DFT results

We ran r2SCAN+rVV10 on the reaction C6H15O3Si* + H2O → Si(nPr)(OMe)3 + OH* at a full inhibitor layer of trimethoxy(propyl)silane (bound by Si(nPr)(OMe)3 → SiC6H15O3* + ½ H2; 1.9 per nm²) on clean Ru(0001) (1.57 nm² cell) and found that its d_TS(H–C) of the bond formed in the reaction is 1.35 Å, its d_TS(O–H) of the bond cleaved in the reaction is 1.31 Å, its d_TS(C–Ru) of the bond cleaved in the reaction is 2.47 Å, its shorter of the two scissile oxygen–ruthenium bond distances at the transition state is 2.26 Å, its longer of the two scissile O–Ru bond lengths in the TS geometry is 2.26 Å and its lower bound on ν_imag of the transition state is 1334 1/cm.
We ran ωB97M-V//ωB97X-D3(BJ) on the gas-phase dissociative ionization e⁻ + Pd(allyl)(NH2) → Pd(allyl) + NH2⁺ + 2 e⁻ (remark: not checked against measurements; unsure, as CCSD(T) disagrees) and found that its E_th (thermochemical, 0 K) is 13.84 eV.
When the reaction [C4H12NSi]H* + MoO2Cl2 → [C4H12NSi]MoO2Cl* + HCl at a full inhibitor layer of bis(dimethylamino)dimethylsilane (bound by SiMe2(NMe2)2 + 2 H* → SiC4H13N* + C2H7N; 2.0 per nm²) on amorphous WO3 with 4.1 OH/nm² (model of the native oxide on W) (1.46 nm² cell) is calculated with ωB97M-V//r2SCAN+rVV10 (remark: not checked against measurements; a product has no bond to the surface, and might desorb; one patch of a glass that a learned potential made; other bonds change too; the reference layer relaxed to a lower form), the reaction energy to the adsorbed products, relative to the separated reactants is -0.47 eV and the net reaction energy with reactants and products at infinite separation is -0.10 eV.
When an isolated pair of neutral Bi atoms (lowest electronic state found, relative to the separate atoms) is calculated with scalar-relativistic r2SCAN (remark: not checked against measurements), the potential energy of interaction with the atoms 1 Å apart is 468.5 eV and the potential energy of interaction with the atoms 1.1 Å apart is 300.3 eV.
When an In atom (bonded to 5 O; 3.70 Å from the defect) at interstitial H (charge +1; as a hydroxyl; nearest metals Zn at 2.6 Å, Zn at 2.6 Å, In at 2.8 Å, In at 2.9 Å and Ga at 3.2 Å) in a-InGaZnO4 (low density, 5.24 g/cc) is calculated with DFT-r2SCAN (remark: such values missed their lab check, which had only other elements; a learned potential made the glass), the indium-115 quadrupolar coupling C_Q is 300 MHz and the quadrupole asymmetry parameter η is 0.52.
When a free-standing 0.45 nm thick (110) film of tungsten silicide in I4/mmm, #139 (2 atomic layers, 300 K, current along [1-10]) is calculated with PBEsol + non-self-consistent spin-orbit coupling on rescaled r2SCAN geometries (remark: not checked against measurements), the G_ball/W (ΔE_F = -0.2 eV) is 2.70 G₀/nm, the G_ball/W (ΔE_F = -0.1 eV) is 2.68 G₀/nm, the G_ball/W (ΔE_F = +0.1 eV) is 4.04 G₀/nm and the G_ball/W (ΔE_F = +0.2 eV) is 4.03 G₀/nm.
We ran transition-state theory on optB88-vdW//r2SCAN+rVV10 on HfCl4 adsorbed on a full inhibitor layer of trichloro(propyl)silane (bound by Si(nPr)Cl3 → SiC3H7* + 3 Cl*; 1.3 per nm²), less one molecule per cell, on clean W(110) (1.48 nm² cell, gas at 10 Pa) (remark: not checked against measurements; with estimated vibrations) and found that its base-10 logarithm of the equilibrium fractional coverage of the intact adsorbate at 250 °C, without reactions is 0.0.
We ran PBEsol ΔSCF on r2SCAN+rVV10 geometries on a surface Ru atom (bonded to 6 Al and 4 Ru, and to N of the adsorbate; 0.1 Å above the adsorbate-free surface's top heavy atom; one of 2 alike) beside intact adsorbed N2H4 on bare RuAl(110) surface (coverage 1.00 per nm²) (remark: its lab check passed, but had no case like this) and found that its Ru 3d5/2 core-level shift with respect to the substrate line is 0.20 eV.
We ran RPBE on a single Cu adatom on Rh(111) under 3% of biaxial compression (remark: not checked against measurements) and found that its ΔE_hop, easy direction is 0.092 eV.
We ran transition-state theory on r2SCAN+rVV10 on one He atom in B/P co-doped amorphous silica (3 B and 2 P per 14 Si, Si28B6P4O75 supercell) (at one cell's bottleneck, in a ring of 5 Si, 3 B, 1 P and 9 O atoms, centred 1.91 Å from the nearest atom of the undisturbed glass, closest contact He to B 2.22 Å) (remark: not checked against measurements; the glass is a bond-switching model; uncertain by an order of magnitude or more; a real film may be far more permeable) and found that its log10 permeability coefficient (mol m⁻¹ s⁻¹ Pa⁻¹) for that cell at 25 °C, dilute gas is -19.2, its log10 permeability coefficient (mol m⁻¹ s⁻¹ Pa⁻¹) for that cell at 200 °C, dilute gas is -17.0, its log10 permeability coefficient (mol m⁻¹ s⁻¹ Pa⁻¹) for that cell at 400 °C, dilute gas is -15.8 and its log10 permeability coefficient (mol m⁻¹ s⁻¹ Pa⁻¹) for that cell at 900 °C, dilute gas is -14.6.
When the gas-phase dissociative ionization e⁻ + Zn(allyl)Me → Zn(allyl) + CH3⁺ + 2 e⁻ is calculated with ωB97M-V//ωB97X-D3(BJ) (remark: not checked against measurements), the E_th (thermochemical, 0 K) is 12.81 eV.
When an isolated pair of neutral Ru and Ba atoms (lowest electronic state found, classical scattering by the repulsive part of the potential, by centre-of-mass energy) is calculated with scalar-relativistic MP2 (remark: not checked against measurements; far from CCSD(T), as second order isn't enough), the momentum transfer cross-section σ_mt at a collision energy of 100 eV is 5.15 Å² and the momentum transfer cross-section σ_mt at a collision energy of 300 eV is 3.48 Å².
When the reaction [C4H9O3P]H* + HfCl4 → [C4H9O3P]HfCl3* + HCl at a full inhibitor layer of butylphosphonic acid (bound by BuPO3H2 + OH* → PC4H10O3* + H2O; 3.4 per nm²) on amorphous SiO2 surface with an OH density of 4.1 nm⁻² (1.45 nm² cell, gas at 10 Pa) is calculated with transition-state theory on ωB97M-V//r2SCAN+rVV10 (remark: not checked against measurements; a chelated product may be lower; an unconfirmed saddle; one patch of a glass that a learned potential made; the separated products may be too high; the slab has a lower form; with estimated vibrations), the common logarithm of the net per-site reaction rate in s⁻¹ at 150 °C, competition from other reactions ignored is 1.4, the common logarithm of the net per-site reaction rate in s⁻¹ at 250 °C, competition from other reactions ignored is 3.6 and the common logarithm of the net per-site reaction rate in s⁻¹ at 350 °C, competition from other reactions ignored is 4.0.
We ran RPBE on rescaled r2SCAN geometries on interstitial C in AuAl2 in Fm-3m (most stable site, C next to 4 Al and 1 Au, C taken from CH4 with release of H2) (remark: not checked against measurements) and found that its dissolution energy neglecting zero-point vibrations is 4.54 eV and its zero-point-corrected dissolution energy (zero-point term from r²SCAN) is 3.99 eV.
When vacancy-mediated migration of Co in nickel monoaluminide in Pm-3m, #221 (on Al's site, paired with a vacancy of Al) is calculated with DFT-r2SCAN (remark: this method missed its lab check; an upper bound), the activation energy of diffusion at a fixed vacancy concentration is 2.20 eV.
We ran PBE0-D3(BJ)/SMD//B3LYP-D4 on the gallium silicate model compound Si(OH)3-OGa(OH)2(H2O) undergoing Si–O cleavage by HF2⁻ in aqueous medium (3 further explicit waters, etchant at 1 mol/L, associative path) (remark: this method missed its lab check; in ωB97M-V/SMD it lies below a neighboring minimum, so is no barrier from that side; includes the metal's uptake of water; the metal may hold too few waters; forms with a further bridge, which can be much lower, were left out) and found that its first transition-state free energy referenced to the reactants at infinite separation (silicon–fluorine bond formation, 25 °C) is 27.2 kJ/mol.
When the Al-terminated Al3Ta(110) slab with As substituted at one Al site 4.0 Å below the surface is calculated with BEEF-vdW on rescaled rev-vdW-DF2 geometries (remark: the same calculation in rev-vdW-DF2 missed its lab check on pure metals), the formation energy of substitutional As at the Al site relative to AsH3(g) − 3/2 H2(g) and Al(s) is 0.33 eV.
When Fe on Al's site in α-Al2O3 in R-3c (charge +2, spin 3/2, about C3 symmetry, nucleus: Fe with 6 O at 1.80 to 1.91 Å, part of the defect and with the most spin) is calculated with DD-PBE0 on HSE06 geometries, the spin-up minus spin-down electron count in the atom's Voronoi cell is 3.034 electrons.
When SiH4 adsorbed on bare monoclinic HfO2(001) (coverage 0.95 per nm², intact) is calculated with r2SCAN+rVV10 (remark: the surface is metastable, as it has a lower form; at best metastable, as a reacted form is lower in r2SCAN+rVV10; a bond of the surface opens), the surface deformation energy is 1.37 eV, the E_def(adsorbate) is 2.09 eV, the interaction energy (E_int) of the distorted fragments, adsorbate and surface is -5.08 eV, the nonlocal vdW term of the adsorption energy is -0.29 eV, the ΔZPVE upon adsorption is 0.12 eV and the largest harmonic wavenumber of the adsorbed species is 2280 1/cm.
We ran DFT-HSE06 on an O vacancy with added H near the interface of amorphous Al2O3 on amorphous InGa3Zn2O8 (1.2 Å into the amorphous Al2O3 from interface 1) (remark: one site in one model; a nearby site is lower; a lower state of another sort isn't counted; includes a wider rearrangement of the stack; a lower structure may be missing; the passivant doesn't stay bonded at the defect; its depth differs with its charge; not checked against measurements) and found that its binding energy (positive if bound) relative to interstitial H 4.1 Å into the amorphous Al2O3, Fermi level at the VBM of amorphous InGa3Zn2O8 is 0.27 eV and its E_bind (> 0 if bound) relative to interstitial H 4.1 Å into amorphous Al2O3, E_F at mid-gap (a-InGa3Zn2O8) is 0.27 eV.
We ran HSE06 ΔSCF on r2SCAN geometries on the point defect F_O in C-type yttrium sesquioxide (charge -1, atom: Y with 5 O at 2.25 to 2.35 Å and 1 F at 2.32 Å, 2.2 Å from the defect) (remark: such values missed their lab check, which had only other elements) and found that its Y 3d core-level shift relative to the same site in the perfect crystal is -0.58 eV and its Y 3d XPS chemical shift vs. the mean of all yttrium sites in the defect-free crystal is -0.60 eV.
When an isolated N⁰–Se⁰ atom pair (lowest electronic state found, relative to the separate atoms) is calculated with scalar-relativistic MP2 (remark: not checked against measurements), the potential energy of interaction with the atoms 0.125 Å apart is 11205.0 eV, the potential energy of interaction with the atoms 0.15 Å apart is 8062.2 eV, the potential energy of interaction with the atoms 0.2 Å apart is 4610.9 eV, the potential energy of interaction with the atoms 0.25 Å apart is 2937.7 eV, the potential energy of interaction with the atoms 0.3 Å apart is 2001.6 eV and the potential energy of interaction with the atoms 0.35 Å apart is 1368.7 eV.
We ran LAK on r2SCAN geometries on an In atom (neighbours O at 2.10, 2.12, 2.13, 2.16, 2.23 and 2.42 Å; nearest metal In at 3.08 Å; 6.12 Å from the defect) at an O vacancy (charge +1; the missing O was bonded to 1 In and 2 Ga; nearest metals Ga at 1.7 Å, In at 1.9 Å, Ga at 2.3 Å, In at 2.7 Å and Ga at 3.5 Å) in amorphous ternary oxide containing indium and gallium in a mole ratio of 1 to 2 (remark: a learned potential made the glass; this form is never the stable one in HSE06) and found that its atomic s spin population ρ_s in the PAW sphere is 0.003 electrons, its l = 1 projected spin population in the atom's PAW augmentation sphere is 0.001 electrons and its d contribution to the atomic spin moment inside the PAW sphere is 0.000 electrons.
When the gas-phase dissociative ionization e⁻ + GaH3(NCMe) → GaH3⁺ (as loosely held pieces) + MeCN + 2 e⁻ (NCMe: acetonitrile) is calculated with B2GP-PLYP-D3(BJ)//ωB97X-D3(BJ) (remark: not checked against measurements), the E_th (thermochemical, 0 K) is 10.74 eV.